Calculated properties

ωB97M-V//ωB97X-D3(BJ) predicts that gaseous MoCpH(CO)2⁺ (cation of: dicarbonyl(cyclopentadienyl)hydridomolybdenum) has a spin multiplicity of the ground state of 2.
CCSD(T)//ωB97X-D3(BJ) gives the gas-phase ion-pair formation e⁻ + InMe2(SH) → InMe(SH)⁺ + CH3⁻ + e⁻ (remark: not checked against measurements) a thermodynamic threshold energy at 0 K of 9.18 eV.
LAK on r²SCAN geometries predicts that a Ga atom (bonded to 4 O; 3.69 Å from the defect) at an O vacancy (charge +2; the missing O was bonded to 1 In, 1 Ga and 1 Zn; nearest metals Zn at 2.0 Å, Ga at 2.3 Å, In at 2.5 Å, Ga at 3.1 Å and Ga at 3.3 Å) in amorphous InGaZnO₄ (remark: such values missed their lab check; a learned potential made the glass) has a ⁷¹Ga quadrupole coupling C_Q (eQV_zz/h) of -9.7 MHz.
r²SCAN+rVV10 predicts that a gain peak (mostly the symmetric C-H stretch of CH3 bonded to C) in the infrared difference spectrum (after less before, reacting groups only, field normal to the surface, 20 cm-1 line width) of the step Si-H* + Si(nPr)Cl3 → Si-Si(nPr)Cl2* + HCl on dimerized Si(100) slab (2×1 reconstruction, one terminal H per dimer atom) (1.2 nm² cell) (remark: not checked against measurements; this method's intensities are noisy on Si and Ge, and weak ones by twofold or more; the product may have lower forms) has an IR intensity gain per cell, expressed as a single line of equal peak height of 9.7 km/mol.
HSE gives monoclinic HfO₂ (space group P21/c) with zirconium at a cation fraction of 75% filling one adjacent cation plane after another, the planes being normal to the polar phase's a axis (stress-free, Zr24Hf8O64 cell) a shortest axis of the pseudocubic unit cell of 5.144 angstrom, a length of the middle pseudocubic axis of 5.191 angstrom and a max(a_pc, b_pc, c_pc) of 5.318 angstrom.
HSE06 on r²SCAN geometries gives an O atom (bonded to 3 In; 3.03 Å from the defect) at an O vacancy holding two H (charge 0; as two H on metals; the missing O was bonded to 4 In; nearest metals In at 2.0 Å, In at 2.2 Å, In at 2.3 Å, In at 2.6 Å and In at 3.7 Å) in amorphous In₂O₃ (remark: such values missed their lab check; a learned potential made the glass) a ¹⁷O C_Q of 4.25 MHz.
r²SCAN on r²SCAN+rVV10 geometries predicts that a freestanding (101)-oriented HfO₂ thin film 6 cation layers thick, cut from the ferroelectric orthorhombic Pca2_1 phase (polar axis c, bare) (remark: not checked against measurements; it may have no barrier to the lower form; only metastable) has an E_vac(P+ face) − E_vac(P− face) of -2.09 eV.
r²SCAN gives Th segregant at the N-terminated Ir(111)/TiN(111) coincidence interface (most stable site, one solute atom per 1.02 nm², matched at 16:13 surface cells, rotated by 13.9°, TiN strained by 0.8% and 0.8%) (remark: an idealized interface, with no sites tried inside the TiN) a distance from the Th solute to the nearest N atom of 2.25 angstrom, a distance from the Th solute to the nearest Ir atom of 2.79 angstrom, a distance from the Th solute to the nearest Ti atom of 3.01 angstrom, a QTAIM charge of the Th solute of 2.22 e and a Voronoi volume of the Th solute of 18.9 Å^3.
r²SCAN gives a F atom occupying an O lattice site in α-quartz SiO₂ (net spin 1 μB at charge 0 and 0 μB at charge -1, in a metastable form at charge -1) (remark: one charge is never the lowest (negative U); such values missed their lab check) an energy released on relaxing charge state 0 from the equilibrium geometry of charge state -1 to its own of 1.55 eV, an electron–phonon coupling strength (Huang–Rhys factor) in charge state 0, from the geometry of charge state -1 of 38, an energy of the effective phonon mode at charge 0, 1D configuration coordinate for the 0/-1 transition of 35 meV, an energy released on relaxing charge state -1 from the equilibrium geometry of charge state 0 to its own of 1.49 eV, an electron–phonon coupling strength (Huang–Rhys factor) in charge state -1, from the geometry of charge state 0 of 33 and an energy of the effective phonon mode at charge -1, 1D configuration coordinate for the 0/-1 transition of 38 meV.
RPBE//rev-vdW-DF2 predicts that the reaction NO* → N* + O* on Si-terminated NbSi2(10-12) (remark: the surface itself rearranges) has an activation energy from the adsorbed reactant of 0.30 eV.
GGA-PBEsol gives perovskite BaTiO3 (stress-free, space group R3m, pseudocubic axes a ≤ b ≤ c) a lattice parameter a of 3.990 angstrom, a lattice parameter b of 3.990 angstrom, a cell length c of 3.991 angstrom and a volume per formula unit of 63.53 Å^3.
rev-vdW-DF2//r²SCAN+rVV10 predicts that BH₃ on an amorphous Al₂O₃ film surface with [OH] = 7.2 nm⁻² (coverage 0.90 per nm², intact) (remark: not checked against measurements; one small patch, and a learned potential made the glass; counts from the monomer, though the vapour can be largely dimers; the surface is metastable, as it has a lower form; a bond of the surface opens) has an energy of adsorption, negative when adsorption is favorable of -1.56 eV.
ωB97M-V//ωB97X-D3(BJ) gives the reaction Ni(CO)₃(NH₃)(g) + e⁻ → Ni(CO)₃⁺(g) + NH₃(g) + 2e⁻ (remark: not checked against measurements; far from the other functionals; the double hybrid and the other functionals disagree) a thermodynamic threshold energy at 0 K of 8.11 eV.
rev-vdW-DF2 gives CH₃CO/Rh(111) a nearest surface Rh distance from adsorbate C of 1.95 angstrom, a nearest surface Rh distance from adsorbate O of 2.13 angstrom, a d_C–H of the adsorbed species of 1.10 angstrom, a C–C bond length in the adsorbate of 1.50 angstrom and a d_C–O of the adsorbed species of 1.26 angstrom.
r²SCAN predicts that Al interstitial in a-W₆₄B₂₀N₁₆ (relaxed from the largest voids, mean over sites) (remark: a learned potential made the glass) has a Bader charge of Al at rest of 2.27 e, a Bader volume of Al at rest of 4.1 Å^3, an Al magmom, relaxed site of 0.0 μB and a nearest-neighbour distance from Al at its equilibrium position of 1.91 angstrom.
DD-RSH-CAM predicts that Ga on Al's site in MgAl2O4 spinel [Fd-3m] (remark: this charge state isn't settled) has a nearest-neighbor Ga-O distance (charge state -2) of 2.17 angstrom and a displacement of Ga from the lattice site in charge state -2 of 0.28 angstrom.
transition-state theory on rev-vdW-DF2//r²SCAN+rVV10 gives (cyclopentadienyl)tris(dimethylamido)hafnium adsorbed on a full inhibitor layer of iodoethane (bound by EtI → C2H4* + I* + ½ H2; 2.7 per nm²), less one molecule per cell, on bare W(110) surface (1.48 nm² cell) (remark: not checked against measurements; the inhibitors move aside, over an unknown barrier; the reference layer relaxed to a lower form; with estimated vibrations) an Arrhenius activation energy of molecular desorption at 250 °C of 1.18 eV, a base-10 logarithm of the rate constant for desorption of the intact molecule in s⁻¹ at 150 °C of 10.0 and a base-10 logarithm of the rate constant for desorption of the intact molecule in s⁻¹ at 250 °C of 12.7.
PBE0-D3(BJ)//ωB97X-D3(BJ) gives gaseous WOBr3 (name: tribromooxotungsten) (remark: not checked against measurements) a first vertical ionization energy of 8.08 eV, a first adiabatic ionization energy of 7.74 eV, a vertical electron affinity (VEA) of 2.18 eV, an adiabatic EA of 2.49 eV and an anion vertical detachment energy of 2.76 eV.
r²SCAN ΔSCF gives an O atom (neighbours Ga at 1.86 Å (which has 4 O), Ga at 1.96 Å (4 O), In at 2.27 Å (5 O), In at 2.57 Å (6 O); 2.08 Å from the defect) at an O vacancy (charge 0; the missing O was bonded to 1 In, 2 Ga and 1 Zn; nearest metals In at 1.7 Å, Ga at 2.0 Å, Zn at 2.1 Å, Ga at 2.2 Å and In at 3.7 Å) in a-In–Ga–Zn–O with cation ratio In:Ga:Zn = 3:1:2 (remark: not checked against measurements; a learned potential made the glass; it may ionize in a larger cell) an O 1s XPS binding energy shift vs. the mean over O atoms in the defect-free film of 0.28 eV.
HISS predicts that Re on Zr's site in monoclinic ZrO2 [P21/c] (net spin 1 μB at charge +2 and 2 μB at charge +1) (remark: the host also self-traps holes; from an extrapolated curve; such barriers missed their lab check, and real ones can be far lower) has a ΔE_b for hole capture, q = +1 (classical, from potential energy curves along the configuration coordinate) of 0.43 eV.
GGA-PBEsol predicts that ZrO₂ (polar orthorhombic Pca2₁) doped with Gd on 6.25% of the cation sublattice and charge-balanced by vacancies on 1.56% of O sites ((001) film at +2% biaxial strain, one quasi-random Zr30Gd2O63 cell, single domain, axis 1 the long one and 3 along the polarization as counted from fluorite) (remark: not checked against measurements) has a stiffness matrix element C11 of 255 GPa, a stiffness matrix element C22 of 336 GPa, a stiffness matrix element C33 of 333 GPa, a stiffness matrix element C23 of 111 GPa, a stiffness matrix element C13 of 85 GPa and a stiffness matrix element C12 of 84 GPa.
r²SCAN gives a Ga vacancy near the interface of Al2O3 on GaN(0001) (6.1 Å into the GaN from interface 1, the Ga face, (0001), of GaN against Al2O3, at a site bonded to 4 N) (remark: one site in one model; one charge is only metastable; the defect moves or rebonds away from this site; the same calculation in HSE06 missed its lab check) a +4/+3 trap level above the GaN valence band edge of -0.45 eV.
r²SCAN+rVV10 gives Hf₀.₅Zr₀.₅O₂, tetragonal, S.G. P42/nmc, 6.25% of cation sites occupied by Si (clamped to the polar phase's (111) plane at 0% biaxial strain, in its own lowest orientation, one quasi-random Hf15Zr15Si2O64 cell) (remark: the tetragonal cell is distorted, and is tetragonal only on average) a unit-cell volume per cation site of 33.50 Å^3 and a mean of the two in-plane normal stresses (positive in tension) of 1.6 GPa.
a collision-limit estimate on r²SCAN-D4//PBE0-D3(BJ) predicts that the gas-phase reaction Rh(allyl)(cod) → Rh(cod) + allyl (cod: 1,5-cyclooctadiene) (remark: not checked against measurements) has a log₁₀ of the upper-bound high-pressure-limit rate coefficient in s⁻¹ at 200 °C of -13.6, a log₁₀ of the upper-bound high-pressure-limit rate coefficient in s⁻¹ at 300 °C of -7.7 and a log₁₀ of the upper-bound high-pressure-limit rate coefficient in s⁻¹ at 400 °C of -3.6.